First-principles data

Co₄Si₃ in Pnma by r²SCAN => calculated density 7.27 g cm⁻³, decomposition energy ΔE_d (compound minus competing phases) 41 meV per atom, cohesive energy E_c 5.07 eV/atom, Fermi-level density of states 0.27 per eV per atom
NO2 in P1, (11-1) surface by r²SCAN+rVV10 (remark: may be polar) => surface formation energy 0.27 J m-2
La₂CaTe₄ in I4̄2d, gap: HSE06, wavelength: 589, thickness: 500 by r²SCAN => calculated Kane parameter E_p for the transition across the lowest direct bandgap 0.20 eV
MoBe3 in R-3m by r²SCAN => net magnetization 0.00 μB/atom
PdFeW₂ in P1̄ by r²SCAN => formation energy from the elements -0.02 eV/atom
V₃Cu₄O₈ in R3 by r²SCAN+U, by a search for non-collinear orders => M_tot (noncollinear) 3.00 μB per formula unit
MgBaTe₂ in Fdd2 by HSE => calculated minimum direct energy gap 2.93 eV, calculated density 4.55 g cm⁻³
Mn₄V₅C₃ in I4/mmm by r²SCAN => shear modulus G 116 GPa, E-modulus 281 GPa
CrSc₃C₄ in P6₃/mmc, double counting: fixed, bands: r2scan, kelvin: 600 by r²SCAN+DMFT at 600 K with a fixed double counting => magnetic-ion character at the poorer band edge in DMFT, set to 0 if gapless or if a wide band determines the gap 0.00 %
BaSr2Fe4Ru2Ge6 in I4/mmm by r²SCAN => largest site-resolved magnetic moment 2.79 μ_B, magnetization 0.00 T, magnitude of the spin polarization at the Fermi level 0.00 %, energy of the lowest non-ferromagnetic order relative to the ferromagnetic state -68 meV per magnetic atom
spinel zinc chromite by r²SCAN+U => shear modulus G 79 GPa, E-modulus 209 GPa
Cu3Ga2P4 in P-6m2 by r²SCAN+rVV10 => formation energy from the elements -0.15 eV/atom